First-principles data

formula & space group & system & functional & DOS within ~0.4 eV of E_F [states/eV per atom] \\
\hline
Si5 Sn3 & P1 & antimony incorporated on the silicon sublattice (Sb_Si) (site 4 of 5), 1 in 20 & DFT (PBEsol) & 0.211 \\
Co3Ni2Si10 & C2/m & Al substituting for Si (next to 2 Co and 2 Ni), 5% Al & DFT-LDA & 0.260 \\